When isolated Ni_ad on pseudomorphic Ni_2ML/Cu(111) is calculated with GGA-PBEsol (remark: the added element's arrangement is assumed), the minimum adatom–Ni distance at the TS of the lowest-barrier hop is 2.20 Å, the height h at the TS of the most favorable hop, above the top atom of the clean surface is 1.64 Å, the q_Bader at the saddle point of the easiest hop is 0.06 e and the absolute Hirshfeld spin moment of the adatom at the saddle point of the easiest hop is 0.85 μ_B. When an isolated Fe adatom on Ni(111) is calculated with RPBE, the minimum adatom–Ni distance at the TS of the lowest-barrier hop is 2.23 Å, the height h at the TS of the most favorable hop, above the top atom of the clean surface is 1.75 Å, the q_Bader at the saddle point of the easiest hop is 0.36 e and the absolute Hirshfeld spin moment of the adatom at the saddle point of the easiest hop is 3.39 μ_B. We ran RPBE on isolated Ni_ad on pseudomorphic Ni_2ML/Co(0001) (remark: the added element's arrangement is assumed) and found that its nearest-neighbour distance to Ni at the preferred adsorption site is 2.32 Å, its adatom height at the lowest-energy site, relative to the outermost atom of the clean surface is 1.80 Å, its Bader charge q in the most favorable site is 0.08 e, its absolute Hirshfeld spin moment of the adatom at its most stable site is 0.95 μ_B and its energy in the hcp hollow less that in the fcc hollow is -0.002 eV.